First-principles data

1. Gd1 Pt5 [P6/mmm, No. 191]: DFT (PBEsol) electronic density of states near the Fermi level (within about 0.2 eV) 0.728 states/eV per atom, spin polarization near the Fermi level 0.44 %, largest on-site spin moment 6.758 Bohr magnetons
2. Ag1 Li2 Sn1 [F-43m, No. 216], at 5 gigapascals: DFT-LDA electronic density of states near the Fermi level (within about 0.2 eV) 0.243 states/eV per atom, average v_F 10.64 10⁵ m/s
3. TaTiCN [R3m]: WC electronic density of states near the Fermi level (within about 0.2 eV) 0.328 states/eV per atom, average v_F 6.791 10⁵ m/s
4. B2 LuHg: DFT (PBE) electronic density of states near the Fermi level (within about 0.2 eV) 0.692 states/eV per atom, average v_F 5.075 10⁵ m/s, isotropically averaged Drude plasma energy 5.077 eV, direction-averaged ρλ 12.00 10⁻¹⁶ Ω m²
5. MoSi2-type Au2Al [I4/mmm], -2% uniaxial strain along [001]: revPBE electronic density of states near the Fermi level (within about 0.2 eV) 0.250 states/eV per atom, average v_F 11.33 10⁵ m/s
6. Ag1 Co1 In1 Sb1 [Pmn21, No. 31]: DFT (PBEsol) electronic density of states near the Fermi level (within about 0.2 eV) 0.623 states/eV per atom, spin polarization near the Fermi level -18.73 %, largest on-site spin moment 0.525 Bohr magnetons
7. As1 Ga1 La2 Ni2 [Imm2, No. 44], (001) biaxial strain, ε_∥ = +1.5%, ε_⊥ = 0: DFT (PBEsol) electronic density of states near the Fermi level (within about 0.2 eV) 0.644 states/eV per atom, strain energy 5.114 meV atom⁻¹, mean in-plane stress (negative in compression) 2.783 GPa
8. Ag4 P2 Sr1 [R-3m, No. 166]: DFT-LDA electronic density of states near the Fermi level (within about 0.2 eV) 0.131 states/eV per atom